DFT results

## In₃GaAs₂Sb₂ (space group R3m, #160), neutral As_In (next to 3 As and 1 Sb), 32-atom cell
AM05 results
total spin magnetic moment of the cell: 0.001 μ_B
highest spin magnetic moment among all atomic sites: 0.000 μ_B

## Na₃VO₄(100) surface (space group I4̄2m, #121), 12.5 Å film
r²SCAN results
VBM depth below vacuum: 5.64 eV

## Li₂TaNbO₆ (space group R3, #146), neutral V_Li (site 2 of 2), 40-atom cell
PW91 results
total spin magnetic moment of the cell: 1 μ_B
highest spin magnetic moment among all atomic sites: 0.067 μ_B

## GaAlP2 (space group P-4m2), neutral P-on-Al antisite, 32-atom cell, from the pure elements
r²SCAN results
remark: doubtful: it includes the strain energy of another functional's geometry
formation enthalpy: 3.69 eV

## beta-ZrNCl, 2D sheet, 2 layers
PBE+D3(BJ) results
VBM depth below vacuum: 6.59 eV

## ZrTi₂SnS₈ (space group C2/m, #12)
PBE+D3(BJ) results
density of states N(E) averaged over approximately E_F ± 0.4 eV: 0.155 states/eV per atom

## AuSn₂(001) surface (space group Pbca, #61), 17.7 Å film
GGA-PBEsol results
mean NN distance: 2.719 Å
slab thickness d between the centres of the outermost atoms: 15.55 Å
minimum interatomic distance: 2.695 Å

## Ba₅P₄(100) surface (space group Pnma, #62), 8.3 Å film
r²SCAN results
remark: doubtful: it includes the strain energy of another functional's geometry
surface energy per unit area: 0.54 J/m2

## Hf₂GeSiO₈ (space group I4̄, #82)
SevenNet-l3i5+D3(BJ) (machine-learned potential) results
ΔE_f: -2.94 eV per atom

## SiCO4 (space group C2221), Al substituting for Si, 1 in 4
GGA-PBEsol results
total spin magnetic moment of the cell: 0.967 μ_B
highest spin magnetic moment among all atomic sites: 0.124 μ_B

## Al2PAs (space group R3m), (11-20) surface, 5.9 Å film
revPBE results
VBM depth below vacuum: 5.37 eV

## Cu₂AlGaO₄ (space group P3̄m1, #164)
HSE results
theoretical direct gap E_g,dir: 4.098 eV